{"compound": "Bi4S5Se(010) surface", "space_group": "#12", "system": "6.1 Å thick film", "method": "PET-OMat-S+D3(BJ) (machine-learned potential)", "surface energy γ [J/m²]": 0.53}
{"compound": "CaZrO3(10-11) surface", "space_group": "#148", "system": "9.2 Å thick film", "method": "SevenNet-0 (machine-learned potential)", "surface energy γ [J/m²]": 1.12}
{"compound": "RbSmSe2(11-20) surface", "space_group": "#166", "system": "4.3 Å thick film", "method": "SevenNet-0 (machine-learned potential)", "surface energy γ [J/m²]": 0.41}
{"compound": "Ta3Zn2N", "space_group": "P4132", "system": "(001) surface, 6.9 Å film", "method": "r2SCAN+rVV10", "surface energy γ [J/m²]": 3.22}